Simulation summary

* bare TiN(100), reaction Ru(tmm)(CO)3 → Ru(tmm)(CO)2* + CO* (Ru(tmm)(CO)3 = tricarbonyl(trimethylenemethane)ruthenium) at a full inhibitor layer of butylsilane (bound by SiH3(nBu) → SiC4H11* + ½ H2; 5.6 per nm²), 1.78 nm² cell, gas at 10 Pa: transition-state theory on rev-vdW-DF2//r2SCAN+rVV10 (remark: not checked against measurements; from a constrained structure, not a true saddle; with estimated vibrations) log10 of the reaction probability per collision (250 °C) -60.5